Task: estimate the HSEsol result for AuPd2In (space group P4/mmm).
Answer: computed bandgap energy 0.00 eV